When aqueous [ScF6]³⁻ (octahedral, singlet) is calculated with B3LYP-D4/C-PCM with no outer waters, the bond distance R(Sc–F) is 2.046 Å.